formula & case & functional & remark & result \\
\hline
reaction 31 NiCp2(g) + 12 SiHCl3(g) + 167 H2(g) → Ni31Si12(s) + 155 C2H4(g) + 36 HCl(g) & - & CCSD(T) with measured sublimation enthalpies and rev-vdW-DF2's formation energy of the solid & - & enthalpy of reaction at 298 K -3.98 eV \\
O-site N in amorphous Ga-Zn mixed oxide ([Ga]:[Zn] = 1:2) & O site with d(O–Ga) = 1.82 Å and d(O–Zn) = 1.92, 1.99 Å in the defect-free cell & DD-PBE0 & a learned potential made the glass; not checked against measurements, and a related check on crystals missed; one site in one model & incorporation energy of ½N2 into the O vacancy (initial charge 0, final charge -1, Fermi energy at the CBM, negative if exothermic) -0.70 eV; incorporation energy of ½N2 into the O vacancy (initial charge +2, final charge -1, Fermi energy at the CBM, negative if exothermic) -3.00 eV \\